Simulation summary

formula & space group & case & theory & density of electronic states g(E) within roughly 0.4 eV on either side of the Fermi level [states/eV per atom] \\
\hline
Ni5S8 & C2/m & +2% isotropic strain within the (001) plane & r²SCAN & 0.549 \\